Simulation summary

intermetallic LaMnGa4 (#51) by DFT (r2SCAN) -> mean Bader basin volume (La) 22.6 Å³, mean Bader basin volume (Mn) 14.2 Å³, mean Bader basin volume (Ga) 19.4 Å³
intermetallic NpPdBi (#216) by r²SCAN+rVV10 -> energy of formation -0.7 eV/atom
C23H27N3O3S (#1) by r²SCAN+rVV10 -> electrons per atom (filled shells, N 2p) 3.2, band centre from the valence band top (filled shells, N 2p) -5.70 eV, electrons per atom (filled shells, S 3p) 1.5, band centre from the valence band top (filled shells, S 3p) -7.35 eV
CoAu3(NH3)6(CN)6·2H2O (#2) by r²SCAN+rVV10 -> energy of formation -0.2 eV/atom
CsPu2Cl7 (cesium plutonium chloride) (#65) by r²SCAN+rVV10 -> net moment 0.0 μB/atom
Cu2CmO4 (I41/a) by r²SCAN+U -> mean Bader basin volume (Cu) 9.5 Å³, mean Bader basin volume (Cm) 15.9 Å³, mean Bader basin volume (O) 11.3 Å³
Ca2In5Sn (Pbam) by DFT (r2SCAN) -> mean Bader basin volume (Ca) 14.5 Å³, mean Bader basin volume (In) 29.1 Å³, mean Bader basin volume (Sn) 32.8 Å³
Y3GaTe2 (Immm) by r²SCAN+rVV10 -> plasma frequency 2.18 eV, rms Fermi velocity 4.53 ×10⁵ m/s, resistivity times mean free path 50.3 ×10⁻¹⁶ Ω m², lowest plasma frequency 1.70 eV, highest plasma frequency 2.47 eV, resistivity times mean free path along best axis 39.7 ×10⁻¹⁶ Ω m²
intermetallic La3Zn8Ga3 (#12) by DFT (r2SCAN) -> unscreened plasma energy of free electrons 3.34 eV, least unscreened plasma energy over polarisations 2.62 eV, lowest plasmon 13.06 eV, plasmonic quality −ε1/ε2 at 633 nm 0.31, sunlight absorbed by an opaque piece 36 %, daylight through a 10 nm film 19 %
intermetallic Sr3Ga4Sn2 (#12) by DFT (r2SCAN) -> states at the Fermi level 0.26 per eV per atom
C6H4Cl8N2P4 (#14) by r²SCAN+rVV10 -> computed least direct gap 3.54 eV
BaYGa3O7 (barium yttrium gallium oxide) (#35) by DFT (r2SCAN) -> bulk over shear modulus 2.46, longitudinal sound speed 5.49 km/s, transverse sound speed 2.82 km/s, mean sound speed 3.16 km/s, Debye temperature 386 K, minimum lattice thermal conductivity 1.0 W/(m K)